DFT results

Task: estimate the EAM (force field) result for PtCu4Ni2 (#2).
Answer: aggregate shear-wave velocity V_S 2.406 km/s and Debye temperature Θ_D from the average sound velocity 355.6 K

Task: estimate the PET-OMat-S (machine-learned potential) result for Mo7WN8 (#12).
Answer: aggregate shear-wave velocity V_S 4.506 km/s and Debye temperature Θ_D from the average sound velocity 689.9 K

Task: estimate the MACE-MPA-0 (machine-learned potential) result for Mg3CdS3Se (#47).
Answer: aggregate shear-wave velocity V_S 3.237 km/s and Debye temperature Θ_D from the average sound velocity 398.9 K

Q: What does r2SCAN give for Ti4Co3IrAs4 (#215)?
A: The aggregate shear-wave velocity V_S is 3.367 km/s and the Debye temperature Θ_D from the average sound velocity is 452.0 K.

Q: What does r2SCAN give for Be2SnSiSbAs3 (#1)?
A: The aggregate shear-wave velocity V_S is 3.168 km/s and the Debye temperature Θ_D from the average sound velocity is 372.5 K.

Task: estimate the SevenNet-l3i5+D3(BJ) (machine-learned potential) result for CdMgZn4Te6 (#8).
Answer: aggregate shear-wave velocity V_S 1.660 km/s and Debye temperature Θ_D from the average sound velocity 178.5 K

Task: estimate the MACE-MPA-0 (machine-learned potential) result for TaV2Pt (Ama2).
Answer: aggregate shear-wave velocity V_S 2.719 km/s and Debye temperature Θ_D from the average sound velocity 364.6 K

Q: What does PET-OMat-S (machine-learned potential) give for HfTiNb2Co2Si4 (#8)?
A: The aggregate shear-wave velocity V_S is 3.548 km/s and the Debye temperature Θ_D from the average sound velocity is 482.5 K.